{"compound": "MnFeCo2Ni4 intermetallic", "space_group": "P-4m2, No. 115", "system": "copper at the manganese position, 1 out of 4", "method": "r2SCAN+rVV10", "D(E) averaged from about 0.4 eV below to about 0.4 eV above E_F [states/eV per atom]": 0.698, "spin polarization near the Fermi level [%]": -55.64, "total spin moment m_s of the cell [μB]": 47.03, "largest local magnetic moment (spin contribution) [μB]": 3.536}
{"compound": "Sc4PdAu2Ga intermetallic", "space_group": "R-3m, No. 166", "system": "neutral antisite palladium on the gold sublattice, 32-atom supercell", "method": "HSE06", "D(E) averaged from about 0.4 eV below to about 0.4 eV above E_F [states/eV per atom]": 0.489}
{"compound": "YGa2Sb", "space_group": "P4/mmm", "system": "Sn substituting for Sb, 1 in 8", "method": "PBEsol", "D(E) averaged from about 0.4 eV below to about 0.4 eV above E_F [states/eV per atom]": 0.379}
{"compound": "Fe3CoPtNi3 intermetallic", "space_group": "Fmmm, No. 69", "method": "HSEsol", "D(E) averaged from about 0.4 eV below to about 0.4 eV above E_F [states/eV per atom]": 0.257, "spin polarization near the Fermi level [%]": -30.11, "largest local magnetic moment (spin contribution) [μB]": 3.368}
{"compound": "CaHfBr6", "space_group": "Pmma", "method": "r2SCAN+D3(BJ)", "remark": "doubtful", "directionally averaged hole effective mass (harmonic mean) [mₑ]": 1.207}
{"compound": "NbPtPd4 intermetallic", "space_group": "Cmmm, No. 65", "system": "(100) surface plane, 7.8 Å slab", "method": "HSE06", "D(E) averaged from about 0.2 eV below to about 0.2 eV above E_F [states/eV per atom]": 0.382}
{"compound": "YbRh2Si2 (ytterbium rhodium silicide)", "space_group": "I4/mmm, No. 139", "system": "neutral rhodium vacancy defect, 25-atom cell, μ_i = μ_i(pure element)", "method": "MS2", "remark": "doubtful: it includes the strain energy of another functional's geometry", "defect formation energy [eV]": 3.41}
{"compound": "Au2Cu intermetallic", "space_group": "Pnma, No. 62", "system": "(010) surface plane, 6.0 Å slab", "method": "MACE-MPA-0 (machine-learned potential)", "E_surf [J/m^2]": 0.94}
{"compound": "Mg2Zn5FeSe4Te4", "space_group": "P3m1, No. 156", "system": "far configuration", "method": "PBEsol", "total spin moment m_s of the cell [μB]": 8, "largest local magnetic moment (spin contribution) [μB]": 3.227}
{"compound": "Fe2Si", "space_group": "P-3m1", "system": "Pd substituting for Si, 1 in 12", "method": "r2SCAN", "remark": "doubtful: it includes the strain energy of another functional's geometry", "ΔE_sub [eV]": 2.35}
{"compound": "MgCu2SiTe3S", "space_group": "Pc, No. 7", "method": "PBEsol", "formation energy [eV/atom]": -0.34}
{"compound": "SnGeSi2O8", "space_group": "P2/m, No. 10", "system": "neutral silicon vacancy defect, 48-atom cell, μ_i = μ_i(pure element)", "method": "MACE-MPA-0 (machine-learned potential)", "defect formation energy [eV]": 12.54}